- Mg₂Hg₂BeZn₃S₈ [Pm]: PET-OMAD-S (machine-learned potential) bulk modulus 65 GPa
- V₄WC₄P [R3̄m]: PBEsol bulk modulus 283 GPa